First-principles data

| formula | system | theory | remark | result |
|---|---|---|---|---|
| *CH2CHNH2 → *CHCHNH2 + *H on NiSi2(111) (Si-terminated) | - | RPBE//rev-vdW-DF2 | not checked against measurements | reaction energy (each species adsorbed separately) -0.06 eV |
| *CH3 → *CH2 + *H on the N/Ti-terminated TiN(100) facet | - | rev-vdW-DF2 | not checked against measurements | reaction energy (each species adsorbed separately) 1.52 eV |
| dissociation of adsorbed SiH3SiH2SiH2 into adsorbed SiH2SiH2 and adsorbed SiH3 on the Ru/Si-terminated (110) surface of CsCl-type RuSi | - | optB88-vdW//rev-vdW-DF2 | not checked against measurements; an adsorbate has partly split; a bond is so stretched that an adsorbate may be little more than its pieces | reaction energy (each species adsorbed separately) 0.03 eV |
| reaction of adsorbed AlCl with adsorbed H to form adsorbed Al and adsorbed HCl on Mo(321) | - | optB88-vdW//rev-vdW-DF2 | this method puts whole depositions too far uphill | reaction energy (each species adsorbed separately) 2.33 eV |
| the reaction Al(N(CH3)2)Cl* → Al(N(CH3)2)* + Cl* on Al-terminated γ-TiAl(110) | - | optB88-vdW//rev-vdW-DF2 | this method puts whole depositions too far uphill | reaction energy (each species adsorbed separately) 0.84 eV |
| amorphous SiO2 with 4.1×10¹⁴ OH/cm² | reaction O-H* + Mo(cht)(CO)3 → O-Mo(CO)3(cht·H)* (Mo(cht)(CO)3 = tricarbonyl(cycloheptatriene)molybdenum) at a full inhibitor layer of trimethoxy(propyl)silane (bound by Si(nPr)(OMe)3 + H* → SiC5H13O2* + CH4O; 2.8 per nm²), less one molecule per cell,, 1.45 nm² cell | rev-vdW-DF2//r²SCAN+rVV10 | not checked against measurements; one patch of a glass that a learned potential made; the slab has a lower form | reaction energy (from the separated reactants to the adsorbed products) -0.18 eV |
| fluorinated (0001)-oriented alpha-phase Al2O3, fluorine areal density 15.3×10¹⁴ cm⁻² | ligand transfer F* + SiCl4 → Cl* + SiFCl3, which hands Cl to a top Al atom (originally bonded to 3 O and 3 F), 1.37 nm² cell | RPBE//r²SCAN+rVV10 | not checked against measurements; a surface atom is also pulled from its site | reaction energy (from the separated reactants to the adsorbed products, before desorption) 1.85 eV |
| dissociation of adsorbed cyclo[CH(SiCl)CHCHCHCH] into adsorbed Cp and SiCl on the Si-terminated C49-TiSi2(021) surface (lattice parameters a < c < b) | - | optB88-vdW//rev-vdW-DF2 | not checked against measurements | reaction energy (each species adsorbed separately) -0.01 eV |
| bare IrO2(110) | etch step XeF2(g) → F (on 1 Ir) + XeF (near the surface, with no covalent bond to it) (XeF2 breaking its Xe-F bond), 1.20 nm² cell | r²SCAN+rVV10 | not checked against measurements | reaction energy (from the separated reactants to the product) -2.87 eV |
| unmodified anatase TiO2(101) | etch step (*Cl)2(*O)(*OH)TiCl2 → the surface without it + TiCl4(g) (TiCl4 leaving; once the site has reacted with 4 HCl), 1.16 nm² cell | r²SCAN+rVV10 | not checked against measurements | reaction energy (to the separated products) 1.82 eV; reaction energy (to the adsorbed products, before desorption) 1.16 eV; desorption energy of the gaseous product 0.67 eV |
| reaction cyclo[CH2CH2CH2CH2CH]* → cyclo[CH2CH2CH2CHCH]* + H* on Ni/Si-terminated NiSi(010) (axes b < a < c) | - | r²SCAN+rVV10//rev-vdW-DF2 | not checked against measurements | reaction energy (each species adsorbed separately) -0.68 eV |
| bond scission of adsorbed O3 that gives O2* and O* on iridium (211) | - | r²SCAN+rVV10//rev-vdW-DF2 | not checked against measurements; a stray imaginary mode, so a lower structure may lie near | reaction energy (each species adsorbed separately) -3.12 eV |
| Al(CH3)2Cl* + RhF6* → Al(CH3)2ClF* + RhF5* on RhAl(110) (Al/Rh termination) | - | r²SCAN+rVV10//rev-vdW-DF2 | this method puts whole depositions too far uphill | reaction energy (each species adsorbed separately) -3.92 eV |
| bare rhodium (111) facet | etch step ClF3(g) → Cl (on 3 Rh) + 2 F (each on 1 Rh) + F (on 3 Rh) (ClF3 breaking its Cl-F bond), 0.99 nm² cell | rev-vdW-DF2//r²SCAN+rVV10 | not checked against measurements; its electronic state is in doubt; r2SCAN+rVV10's magnetism here may be an artefact | reaction energy (from the separated reactants to the product) -7.25 eV |
| C6* (chain) → CCCC* + C2* on Al-terminated RuAl(100) | chain-C6: a chain of bare carbon atoms | RPBE//rev-vdW-DF2 | not checked against measurements | reaction energy (each species adsorbed separately) 0.61 eV |
| bond scission of adsorbed CH3NH2 that gives CH3NH* and H* on tungsten (110) | - | optB88-vdW//rev-vdW-DF2 | not checked against measurements | reaction energy (each species adsorbed separately) -0.79 eV |
| (111) surface of SrF2 | ligand transfer F* + Al(CH3)3 → CH3* + AlF(CH3)2, which hands CH3 to a top Sr atom (originally bonded to 7 F), 1.29 nm² cell | r²SCAN+rVV10 | not checked against measurements; the ligand ends on another atom | reaction energy (from the separated reactants to the separated products) 1.03 eV |
| the reaction MoH(NH2)Cp2* + H* → Mo(NH2)Cp2* + H2* on Mo/N-terminated β-Mo2N(001) | - | RPBE//rev-vdW-DF2 | this method puts whole depositions too far uphill | reaction energy (each species adsorbed separately) 0.34 eV |
| amorphous HfO2 with 6.7×10¹⁴ OH/cm² | reaction [C4H9O3P]H* + Hf(NEtMe)4 → [C4H9O3P]Hf(NEtMe)3* + HNEtMe (Hf(NEtMe)4 = tetrakis(ethylmethylamido)hafnium) at a full inhibitor layer of butylphosphonic acid (bound by BuPO3H2 + OH* → PC4H10O3* + H2O; 3.3 per nm²), less one molecule per cell,, 1.19 nm² cell | r²SCAN+rVV10 | not checked against measurements; one patch of a glass that a learned potential made; other bonds change too; the separated products may be too high | reaction energy (from the separated reactants to the separated products) -1.23 eV |
| amorphous AlN | reaction Al-N + H2O → Al-OH + H-N of one molecule with one Al-N bond, at one 1.87 Å bond picked as typical, with the attacked Al bonded to 4 N, and the leaving N to 3 Al at angles of 110° and 114° to the bond | r²SCAN+rVV10 | this method missed its lab check on reaction energies; a learned potential made the glass; other bonds change too; the search is unsure in glasses with a metal; the molecule falls apart with no barrier; the attacked bond doesn't fully break | reaction energy (from the free gas and the empty glass, negative if favourable) -0.06 eV |
| clean (0001) surface of ruthenium | reaction HfCp(NMe2)3 → Hf(C5H5)(NMe2)2* + NMe2* (HfCp(NMe2)3 = (cyclopentadienyl)tris(dimethylamido)hafnium) at a full inhibitor layer of aniline (bound by aniline → C6H6N* + ½ H2; 1.9 per nm²), 1.57 nm² cell | optB88-vdW//r²SCAN+rVV10 | not checked against measurements | reaction energy (from the separated reactants to the adsorbed products) -0.61 eV |
| stepped (0001) surface of 4H-SiC (bilayer step height), all other surface sites capped by H | reaction PH2* → PH* + H* (decomposition of an adsorbed fragment; the group's H moves to a surface C atom that is two bonds from its site) at two neighbouring atoms of a step's edge (C-PH2 and bare C), 2.62 nm² cell | rev-vdW-DF2//r²SCAN+rVV10 | not checked against measurements | reaction energy -1.06 eV |
| H-containing amorphous SiOCN (11 at.% H, simulated as Si40O40N18C10H14) | reaction Si-O + NH3 → Si-NH2 + H-O of one molecule with one Si-O bond, lowest found in a search over such bonds | rev-vdW-DF2 on r²SCAN+rVV10 geometries | the same calculation in r2SCAN+rVV10 missed its lab check on reaction energies; the glass is a bond-switching model | reaction energy (from the free gas and the empty glass, negative if favourable) -0.90 eV |
| amorphous Si3N4 with 4.3 NH2 and 4.3 NH per nm² | reaction N-H* + MoCl5 → N-MoCl4* + HCl at a full inhibitor layer of pivalic acid (bound by tBuCOOH + NH2* → C5H9O2* + NH3; 3.4 per nm²), less one molecule per cell,, 1.16 nm² cell | rev-vdW-DF2//r²SCAN+rVV10 | not checked against measurements; its edge-sharing tetrahedra may be unusually reactive; one patch of a glass that a learned potential made; the slab has a lower form | reaction energy (from the separated reactants to the separated products) 0.19 eV |
| *AlI4 → *AlI3 + *I on the Al/Sc-terminated Al3Sc(111) facet | - | r²SCAN+rVV10//rev-vdW-DF2 | this method puts whole depositions too far uphill | reaction energy (each species adsorbed separately) -1.05 eV |
| reaction TiCpCl* → Ti(Cp)* + Cl* on Si-terminated TiSi(210) (axes b < c < a) | - | optB88-vdW//rev-vdW-DF2 | this method puts whole depositions too far uphill | reaction energy (each species adsorbed separately) 0.95 eV |
| H-covered Si(001)-2×1 with unrebonded SB steps | reaction SiHSiH3(g) + H* → SiH2(SiH3)* (insertion in a surface bond) at a surface Si atom at a step's edge, 4.73 nm² cell | ωB97M-V//r²SCAN+rVV10 | not checked against measurements; a structure isn't fully relaxed | reaction energy (from the separated reactants to the product) -2.36 eV |
| NHNH_ad → 2 NH_ad on Cu(111) | - | optB88-vdW//rev-vdW-DF2 | not checked against measurements | reaction energy (each species adsorbed separately) -0.95 eV |
| CH2CNCH2* dissociation to CH2NC* + CH2* on CoSi2(111)-Si | - | optB88-vdW//rev-vdW-DF2 | not checked against measurements | reaction energy (each species adsorbed separately) 0.12 eV |
| Co(tmeda)Cl2* + AlH3* → Co(tmeda)Cl* + AlH3Cl* on the Al/Co-terminated CoAl(110) surface | tmeda: tetramethylethylenediamine | r²SCAN+rVV10//rev-vdW-DF2 | this method puts whole depositions too far uphill; the energy of spin polarization is rev-vdW-DF2's; the slab's lower magnetic state isn't used | reaction energy (each species adsorbed separately) -0.82 eV |
| the reaction RhCl3* + SiH3* → RhCl2* + SiH3Cl* on Si-terminated MnP-type RhSi(011) (axes b < a < c) | - | RPBE//rev-vdW-DF2 | this method puts whole depositions too far uphill | reaction energy (each species adsorbed separately) 0.27 eV |
| the reaction CHCHCH* → C2H2* + CH* on Al/Ni-terminated NiAl(110) | - | rev-vdW-DF2 | not checked against measurements | reaction energy (each species adsorbed separately) 0.06 eV |